According to sX-LDA, HNiOF (space group R3m) (spins up-up-down-down) has a largest on-site spin moment of 1.820 μ_B and a relative energy E$_{rel}$ (ferromagnetic start = 0) of 10.10 meV per Ni atom. At the HSE06 level, BrFGe (space group P2$_{1}$/m) shows an electron band mass of 0.32 m_0.